DFT results

## prereaction complex for the insertion MoCl5(g) + SiCl2(g) → Mo(SiCl3)Cl4(g), 2S+1 = 2
PW6B95-D3(BJ)//ωB97X-D3(BJ) results
remark: not checked against measurements
enthalpy at 298 K relative to the separated reactants: -55.8 kJ/mol

## the product complex of the gas-phase ligand exchange MoO2I2 + SiH(CH3)3 → MoH(O)2I + SiI(CH3)3, singlet
PW6B95-D3(BJ)//ωB97X-D3(BJ) results
remark: not checked against measurements
enthalpy at 298 K relative to the separated reactants: 13.8 kJ/mol

## the product complex of the gas-phase ligand exchange SnCl4 + AlH3 → SnHCl3 + AlH2Cl, singlet
PBE0-D3(BJ)//ωB97X-D3(BJ) results
remark: not checked against measurements
enthalpy at 298 K relative to the separated reactants: -143.4 kJ/mol

## intermediate of the gas-phase ligand exchange Ru(EtCp)2 + Al(CH3)3 → Ru(EtCp)(CH3) + Al(EtCp)(CH3)2, singlet state, old and new bonds both present
PBE0-D3(BJ)//ωB97X-D3(BJ) results
remark: not checked against measurements
enthalpy at 298 K relative to the separated reactants: 117.5 kJ/mol

## reactant complex of the gas-phase reaction Si(CH3)3(N(CH3)2) + Si(OOH)(OSiH3)3 → Si(CH3)3(OOSi(OSiH3)3) + HN(CH3)2, singlet; second reactant: a molecular model of a hydroperoxide; surface modeled: silica
PW6B95-D3(BJ)//ωB97X-D3(BJ) results
remark: not checked against measurements
enthalpy at 298 K relative to the separated reactants: -51.3 kJ/mol

## gas-phase adduct of BCl3 with NH3 preceding protonolysis to BCl2NH2 and HCl, singlet spin state
ωB97M-V//ωB97X-D3(BJ) results
remark: not checked against measurements
enthalpy at 298 K relative to the separated reactants: -101.5 kJ/mol

## the reactant complex of the gas-phase reaction HfCpCl3 + Si(O)(OSiH3)2 → Hf(OSiCl(OSiH3)2)CpCl2, singlet; second reactant: a molecular model of a silanone, which is an Si=O; surface modeled: silica
r²SCAN-D4//ωB97X-D3(BJ) results
remark: not checked against measurements
enthalpy at 298 K relative to the separated reactants: -89.9 kJ/mol

## intermediate of the gas-phase ligand exchange Ru(MeCp)2 + AlH3 → RuH(MeCp) + AlH2(MeCp), singlet state, old and new bonds both present
ωB97M-V//ωB97X-D3(BJ) results
remark: not checked against measurements
enthalpy at 298 K relative to the separated reactants: -19.3 kJ/mol

## intermediate of the gas-phase oxidative addition Ru(dmbd)(CO)2 + CH4 → RuH(dmbd)(CH3)(CO)2, singlet, with both the old and the new bonds; dmbd: 2,3-dimethylbutadiene
r²SCAN-D4//ωB97X-D3(BJ) results
remark: not checked against measurements
enthalpy at 298 K relative to the separated reactants: -25.1 kJ/mol

## exit-channel complex of the gas-phase MoCl4 + CH3 → MoCl3 + CH3Cl abstraction, quartet PES
ωB97M-V//ωB97X-D3(BJ) results
remark: not checked against measurements
enthalpy at 298 K relative to the separated reactants: -62.1 kJ/mol

## product complex of the gas-phase reaction HfCp2Cl2 + Si(OH)2(OSiH3)2 → Hf(OSi(OH)(OSiH3)2)CpCl2 + CpH, singlet; second reactant: a molecular model of a geminal silanol; surface modeled: silica
r²SCAN-D4//ωB97X-D3(BJ) results
remark: not checked against measurements
enthalpy at 298 K relative to the separated reactants: -62.5 kJ/mol

## intermediate of the gas-phase ligand exchange MoCl4 + Al(N(CH3)2)3 → Mo(N(CH3)2)Cl3 + Al(N(CH3)2)2Cl, on the triplet surface, with both reactant-side and product-side bonds
PW6B95-D3(BJ)//ωB97X-D3(BJ) results
remark: not checked against measurements
enthalpy at 298 K relative to the separated reactants: -204.7 kJ/mol

## reactant complex of the gas-phase reaction Zr(N(CH3)2)4 + SiH3NHSiH3 → Zr(N(SiH3)2)(N(CH3)2)3 + HN(CH3)2, singlet; second reactant: a molecular model of an imide bridge; surface modeled: silicon nitride
r²SCAN-D4//ωB97X-D3(BJ) results
remark: not checked against measurements
enthalpy at 298 K relative to the separated reactants: -32.6 kJ/mol

## an intermediate of the gas-phase ligand exchange HfF4 + Al(C2H5)3 → Hf(C2H5)F3 + Al(C2H5)2F, singlet, with both the old and the new bonds
PBE0-D3(BJ)//ωB97X-D3(BJ) results
remark: not checked against measurements
enthalpy at 298 K relative to the separated reactants: -100.3 kJ/mol

## the product complex of the gas-phase protolysis Ru(dmpd)2 + HCl → Ru(dmpd)Cl + Hdmpd, singlet; Hdmpd: 2,4-dimethyl-1,3-pentadiene, dmpd: 2,4-dimethylpentadienyl
r²SCAN-D4//ωB97X-D3(BJ) results
remark: not checked against measurements
enthalpy at 298 K relative to the separated reactants: -66.7 kJ/mol

## product complex of the gas-phase protolysis Cu(Me-amd) + HCOOH → Cu(HCOO) + HMe-amd, singlet; HMe-amd: N,N'-dimethylacetamidine, Me-amd: N,N'-dimethylacetamidinate
r²SCAN-D4//ωB97X-D3(BJ) results
remark: not checked against measurements
enthalpy at 298 K relative to the separated reactants: -259.7 kJ/mol